At the r2SCAN+SOC level, CaAuZn2Sn (I4mm) shows a calculated band gap of 0.00 eV.
At the HSE06 level, NaLi<sub>5</sub>Br<sub>2</sub>I<sub>4</sub> (Cmmm) shows a calculated band gap of 5.13 eV.
According to HSE06, TiAuAl intermetallic (P-62m) (with the lattice vectors of TiIrAl) has a calculated band gap of 0.00 eV.
At the HSE06 level, potassium cadmium tin sulfide (K<sub>2</sub>CdSnS<sub>4</sub>) (C2) (+1.6% strain along [010], no Poisson relaxation) shows a calculated band gap of 2.96 eV. Experimentally, unstrained K2CdSnS4 (monoclinic) has a band gap of 2.2 eV.